DFT results

crystal	symmetry	theory	mean atomic volume [Å^3/atom]
trigonal AuAlTe2	P-3m1, #164	r2SCAN meta-GGA	25